First-principles data

ReRhCoSi [F-43m]; HISS; mean atomic volume 13.3 Å³/atom
BaCuZnIn [R3m]; DFT (PBEsol); mean density of states in a window of roughly ±0.2 eV centred on E_F 0.697 states/eV per atom; avg. Fermi velocity v_F 4.247 10⁵ m/s
Sr3InO [Pm-3m], -1% biaxial strain in the (001) plane; BEEF-vdW; mean atomic volume 29.0 Å³/atom
KAlSe₂ [R3̄m]; HSE06 hybrid DFT; calculated energy band gap 2.71 eV
Zn2Hg4Se5Te [P3m1]; PET-OMAD-S (machine-learned potential); C44 14.14 GPa; VRH Poisson's ratio 0.365; polycrystalline longitudinal sound velocity 3.091 km s⁻¹; transverse acoustic velocity v_T in polycrystalline form 1.426 km s⁻¹; Debye temperature from elastic wave velocities 158.5 K
Sc₃Te₂Se [P3̄m1], -4.5% uniaxial strain along [0001], other dimensions held; HSE06 hybrid DFT; mean density of states in a window of roughly ±0.2 eV centred on E_F 0.510 states/eV per atom; E(ε) − E(0) 16.12 meV atom⁻¹; axial stress under uniaxial loading (tensile positive) -5.129 GPa
ZrS₂ [Fd3̄m]; r2SCAN meta-GGA; ρ 3.608 g/cm^3; average nearest-neighbour interatomic distance 2.571 Å; unit cell dimension a 10.46 Å; ⟨d⟩ from the Zr site to its 6 NNs 2.571 Å; vs lab value: ZrS2 (hexagonal, P-3m1): density = 3.82 g/cm³ (298 K)
Fe₃Zn [Cmmm]; rev-vdW-DF2 (remark: doubtful); net magnetic moment μ 0.65 μB per atom